SrNiZnGe2 in F222 | hybrid DFT (HSE06) | V/N: 18.7 Å³ per atom